Simulation summary

With vdW-DF2, we obtain for a sheet of Hf4SSe6Te (space group Cm) (1 layer) an electron affinity (EA) of 5.12 eV.

With HSE06, we obtain for the Cd₄Se₃Te (112̄0) surface (space group #160) (10.9 Å film) an electron affinity (EA) of 4.05 eV.

With r2SCAN+rVV10, we obtain for the Na₃Ca₂TaO₆ (001) surface (space group #70) (14.6 Å film) an electron affinity (EA) of 0.83 eV.

With HSE06, we obtain for the Ga₄N₃As (010) surface (space group #8) (5.0 Å film) an electron affinity (EA) of 3.97 eV.

Calculations on the Na₂PtS₂ (010) surface (space group #71) (16.5 Å film) with r2SCAN+D3(BJ)-ATM yield an electron affinity (EA) of 4.76 eV.

Calculations on the Pb₄CdTe₅ (100) surface (space group #12) (15.4 Å film) with HISS yield an electron affinity (EA) of 3.88 eV.

With HISS, we obtain for the SrVZnF₆ (112̄0) surface (space group #149) (8.1 Å film) an electron affinity (EA) of 2.08 eV.

Calculations on an isolated sheet of ZrSe₂I₂ with TASK yield an electron affinity (EA) of 4.08 eV.

With HSE06, we obtain for a (11-20) film of Ca2AgAuAs2 (about 9 Å thick, with Li for the outermost Ag) an electron affinity (EA) of 2.94 eV.

Calculations on the Rb₃AuI₂ (100) surface (space group #139) (7.6 Å film) with HSE06 yield an electron affinity (EA) of 1.82 eV.

With TM, we obtain for an isolated sheet of Sn₂TeS₆ (space group #162) (4 layers) an electron affinity (EA) of 4.88 eV.

With PBEsol, we obtain for the CaTl₂Br₄ (100) surface (space group #12) (12.2 Å film) an electron affinity (EA) of 2.93 eV.

With PBEsol+D3, we obtain for an isolated sheet of B₇N₄P₃ (space group #8) (2 layers) (remark: doubtful) an electron affinity (EA) of 3.41 eV.

Calculations on the RhSbO₄ (110) surface (space group #109) (11.6 Å film) with PBEsol yield an electron affinity (EA) of 5.79 eV.

With HSE06, we obtain for the Li₂O (001) surface (space group #136) (18.4 Å film) an electron affinity (EA) of 1.35 eV.

With HSE06, we obtain for a (001) film of Pb2O3 (about 9 Å thick, with Ge for the outermost Pb) an electron affinity (EA) of 5.33 eV.